Simulation summary

- YB [Pnma]: r2SCAN total magnetic moment per atom 0.00 μB/atom